Si (Fd-3m, #227), Nb_Si at the vacancy-type Frank partial, Burgers vector 1/3⟨111⟩, line along ⟨110⟩, fault plane (111), core structure: 5/7 ring, with every atom fourfold, one defect per 15.4 Å of line / HSE06 on r2SCAN geometries (remark: the same calculation in r2SCAN missed its lab check) / binding energy to the dislocation (positive if they attract, Fermi level 0.17 eV above the valence band) 2.17 eV / binding energy to the dislocation (positive if they attract, Fermi level 0.92 eV above the valence band) 2.03 eV